Simulation summary

Task: estimate the HSE06 ΔSCF on r²SCAN geometries result for a sulfur-for-nitrogen substitution in β-silicon nitride in P63/m, hexagonal (charge -3, on the N site with 3 Si at 1.73 to 1.74 Å, atom: S with 2 Si at 2.20 to 2.27 Å and 4 N at 2.64 to 2.81 Å, part of the defect) (remark: such values missed their lab check, which had only other elements).
Answer: S 2p core-level shift with respect to S_N in the +1 charge state -4.97 eV

Task: estimate the r²SCAN+rVV10 result for the reaction Si-CH3 + NH3 → Si-NH2 + CH4 of one molecule with one Si-CH3 bond in amorphous SiC:H dielectric whose H atomic fraction is 42% (represented by Si40C44H60) (lowest found in a search over such bonds) (remark: this method missed its lab check on reaction energies; the glass is a bond-switching model).
Answer: net reaction energy (zero at infinitely separated molecule and glass, byproduct evolved as free gas, exothermic negative) -0.84 eV